DFT results

| compound | symmetry | system | method | remark | result |
|---|---|---|---|---|---|
| In2GaP2As | Immm | at 5 GPa | DFT-HSE06 | - | average DOS within approximately ±0.2 eV of the Fermi level 0.414 states/eV per atom |
| orthorhombic niobium(IV) oxide | Fmm2 | - | r2SCAN+D3(BJ) | - | average DOS within approximately ±0.2 eV of the Fermi level 0.466 states/eV per atom; average band velocity magnitude at E$_F$ 2.869 10⁵ m/s |
| tetragonal Ti$_6$MnCo | I4/mmm | pressurized to 6 GPa | DFT-PBEsol | - | average DOS within approximately ±0.2 eV of the Fermi level 1.114 states/eV per atom |
| tetragonal dimolybdenum nitride | - | applied [110]–[001] shear of +3.6% | vdW-DF | - | average DOS within approximately ±0.2 eV of the Fermi level 0.700 states/eV per atom |
| orthorhombic SrCuO$_2$ | - | - | mBEEF | - | average DOS within approximately ±0.2 eV of the Fermi level 0.380 states/eV per atom; near-E$_F$ spin polarization -55.13 %; max. atomic spin moment m$_s$ 0.551 Bohr magnetons |
| rhombohedral CoAg | R$\bar{3}$m | biaxially strained by +1.6% in the (0001) plane | DFT-r2SCAN | - | average DOS within approximately ±0.2 eV of the Fermi level 0.559 states/eV per atom; average band velocity magnitude at E$_F$ 5.150 10⁵ m/s; near-E$_F$ spin polarization -54.81 %; max. atomic spin moment m$_s$ 2.068 Bohr magnetons; atomic orbital magnetic moment (most magnetic element) 0.109 Bohr magnetons; strain energy 7.637 meV atom⁻¹ |
| orthorhombic Au$_2$CdGeSe$_2$Te$_2$ | Fmm2 | - | DFT-PBEsol | - | average DOS within approximately ±0.2 eV of the Fermi level 0.147 states/eV per atom |
| orthorhombic Mg$_2$Co$_2$Ga | Immm | - | DFT-r2SCAN | - | average DOS within approximately ±0.2 eV of the Fermi level 0.557 states/eV per atom; near-E$_F$ spin polarization -25.65 %; max. atomic spin moment m$_s$ 1.106 Bohr magnetons |
| tetragonal Sc$_4$As$_2$PSe | P4/mmm | - | DFT-r2SCAN | - | average DOS within approximately ±0.2 eV of the Fermi level 0.214 states/eV per atom; G$_{Hill}$ 65.27 GPa; VRH-averaged elastic modulus E 159.5 GPa; elastic stiffness constant C$_{11}$ 214.1 GPa; elastic stiffness constant C$_{12}$ 36.38 GPa; elastic stiffness constant C$_{13}$ 36.29 GPa |
| A15 V$_3$Pd | Pm$\bar{3}$n | - | DFT-PBEsol | doubtful | average DOS within approximately ±0.2 eV of the Fermi level 1.637 states/eV per atom |
| cubic Ga$_4$P$_3$N | Pm$\bar{3}$m | - | DFT-r2SCAN | doubtful | average DOS within approximately ±0.2 eV of the Fermi level 0.421 states/eV per atom |
| hexagonal Au$_3$InSn$_2$ | P6/mmm | - | DFT-HSE06 | - | average DOS within approximately ±0.2 eV of the Fermi level 0.341 states/eV per atom |